Calculated properties

Formula  Symmetry  Theory  Enthalpy of formation [eV/atom]  expt.
As6CeSr3Th2  C2/m, monoclinic  r2SCAN+rVV10  -1.58  -
Ag6ScY  C2/m, monoclinic  r2SCAN  -0.19  -
Ni2Sc2Y  P4/mbm, tetragonal  r2SCAN  -0.26  -
MgMn4O8  R-3m, rhombohedral  r2SCAN+U  -2.07  -
NbPdRu  Cmcm, orthorhombic  r2SCAN  -0.30  -
AlNi8Si2  Immm, orthorhombic  r2SCAN  -0.42  -
AuBa2In3Sn4  P-4m2, tetragonal  r2SCAN  -0.47  -
BaCa14La  P4/mmm, tetragonal  r2SCAN  0.03  -
FeGdMnSi2  I-4m2, tetragonal  r2SCAN  -0.58  -
Pd4BiAs2  P42/mnm  r2SCAN  -0.25  -
Cu4HfRh  F-43m, cubic  r2SCAN  -0.30  -
CGeMn2  P63/mmc, hexagonal  r2SCAN  -0.07  -
Li4CoPdO6  C2  r2SCAN+U  -1.59  -
zinc nitrate  R3, rhombohedral  r2SCAN+rVV10  -0.57  Zn(NO3)2 (Pa-3): formation enthalpy -495 kJ/mol
CoGaNiZr  F-43m, cubic  r2SCAN  -0.50  -
Ga5La5Zn2  C2/m, monoclinic  r2SCAN  -0.57  -
AlInPd6  P4/mmm, tetragonal  r2SCAN  -0.54  -
C4H6O2S2  P-1, triclinic  r2SCAN+rVV10  -0.37  -
CrGeTa  Pnma, orthorhombic  r2SCAN  -0.24  -
Au2Mg3Zn7  R-3m, rhombohedral  r2SCAN  -0.22  -
H2Te2Ti  C2/m, monoclinic  r2SCAN+rVV10  -0.47  -
GeLa4P2S  P2/m, monoclinic  r2SCAN+rVV10  -1.78  -
Ac4Cl5Co  Immm, orthorhombic  r2SCAN+rVV10  -1.89  -
Ba3Sb2  R-3c  r2SCAN+rVV10  -1.19  Ba3Sb2 (phase not stated): formation enthalpy -175 kcal/mol (298 K)
IrRuTe6  P-1, triclinic  r2SCAN+rVV10  -0.21  -
C8H6CrO4  P-1, triclinic  r2SCAN+rVV10  -0.35  -
FrPdH2  Cmcm  r2SCAN  -0.29  -
Au3Ba2Zn6  P-62m, hexagonal  r2SCAN  -0.38  -
In2HfI2Cl4  C2/m  r2SCAN+rVV10  -1.39  -
Na12Rb2Te7  P-6, hexagonal  r2SCAN+rVV10  -1.13  -
CaGa2IrRu  P4/nmm, tetragonal  r2SCAN  -0.47  -
NpO6Sr2V  P21/c, monoclinic  r2SCAN+U  -3.14  -